Computed values

Ge2S2SeTe (P3m1, #156) by HSE06 => mean density of states in a window of roughly ±0.2 eV centred on E_F 0.372 states/eV per atom
Pd5Sn (C2/m, #12), +3% biaxial strain in the (010) plane, other dimensions held by PBEsol => lowest optical phonon frequency at Γ (imaginary shown as negative) 90.58 cm⁻¹
ordered Sr0.5Ca0.5Te3 (P-4, #81) by r²SCAN (remark: doubtful) => static k value 45.7
MoAu2Ag (P4/mmm, #123) by MACE-MPA-0 (machine-learned potential) => VRH shear modulus G 42.85 GPa, Hill-averaged Young's modulus 117.3 GPa, second-order elastic constant C11 230.1 GPa, second-order elastic constant C12 113.7 GPa, second-order elastic constant C13 123.0 GPa, second-order elastic constant C33 174.5 GPa
TiV2Ga4 (I4/mmm, #139) by r²SCAN => volume 14.7 Å^3/atom
Ta3NbRu6 (Amm2) by PET-OMat-S (machine-learned potential) => volume 15.9 Å^3/atom
Zn3NCl2I (Pm) by MACE-MPA-0+D3(BJ) (machine-learned potential) => volume 21.7 Å^3/atom
Ta3ZrN4 (P-6m2) by PBEsol => mean density of states in a window of roughly ±0.2 eV centred on E_F 0.272 states/eV per atom
Hf2CoN (Cmcm, #63), -2.4% uniaxial strain along [010], other dimensions held by r²SCAN => average nearest-neighbour interatomic distance 2.290 Å, shortest Co–neighbor distance in the first coordination shell 2.450 Å, longest Co bond length in the first coordination shell 2.819 Å
thortveitite-type scandium pyrogermanate, +1.5% biaxial strain in the (100) plane by rigid-ion Morse (force field) => volume 12.8 Å^3/atom
ZrPtSSe3 (Pm, #6), on the lattice of TiPtSSe3 by LDA => calculated band gap 0.00 eV
MgMo2O4 (Fd-3m), at 6 GPa by HSE06 => lowest optical phonon frequency at Γ (imaginary shown as negative) -724.5 cm⁻¹
Li2SrPbBi2 (P-3m1, #164) by HSE06 => absorption edge at α = 10 μm⁻¹ 1.000 eV, reflectance at 589 nm 58.84 %, index of refraction at 589 nm 4.571, 589 nm extinction coefficient 3.658, index of refraction at 193 nm 1.050, 193 nm extinction coefficient 1.964
K2AgRhF6 (Fm-3m) by HSE06 => calculated band gap 3.71 eV
SnCd4Se4Te (R3m, #160), on the lattice of SnGe4Se4Te by HSE06 => mean density of states in a window of roughly ±0.2 eV centred on E_F 0.113 states/eV per atom
PtNi2Si2 (P4/mbm, #127) by r²SCAN => formation energy per atom -0.50 eV atom⁻¹